Simulation summary

Crystal, Symmetry, System, Functional, Result
CdMg6O8Zn, "P4/mmm, tetragonal", holes in the valence band, r2SCAN + spin-orbit coupling, Seebeck coefficient at 300 K and a carrier concentration of 1e+18 cm⁻³ 516 uV/K; Seebeck coefficient at 300 K and a carrier concentration of 1e+19 cm⁻³ 318 uV/K; Seebeck coefficient at 300 K and a carrier concentration of 1e+20 cm⁻³ 123 uV/K; Seebeck coefficient at 300 K and a carrier concentration of 1e+21 cm⁻³ 29 uV/K
SeTeW, "P-6m2, hexagonal", -, r2SCAN+rVV10 and r2SCAN, average electronic dielectric constant 13.53